Computed values

formula	symmetry	system	method	result
MgSnN2	I-42d	-	PET-MAD-S 1.6 (machine-learned potential)	bulk modulus 131 GPa
Pb2Hg4Se3S3	P1	(001) biaxial strain, ε = +1%	r²SCAN	lowest optical phonon at the zone centre (negative if imaginary) 15.09 cm⁻¹; mean electronic relative permittivity 8.387; long-wavelength refractive index (mean over directions) 2.896
NbIrGe	P-6m2	-	GGA-PBEsol	resistivity at 300 K 22.6 μΩ cm
Pb6SSe5	C2/m	(100) biaxial strain, ε = -0.5%	HISS	calculated smallest direct gap 0.878 eV; energy relative to the unstrained cell 0.370 meV/atom; mean in-plane stress, positive in tension -0.416 GPa
Rh2CuSi	P4/mmm	-	PBEsol+SOC	density of states within about 0.2 eV of the Fermi level 0.409 states/eV per atom; mean Fermi velocity 4.548 10⁵ m/s
Zr6Sn2O	P-3m1	-	HSE	calculated band gap 0.00 eV
CaTi2Ir3	P4/mmm	-	HSE	volume 16.5 Å³/atom
HfSe3	P21/m	+2.25% shear, axes [100] and [010]	optB88-vdW	lowest optical phonon at the zone centre (negative if imaginary) 45.68 cm⁻¹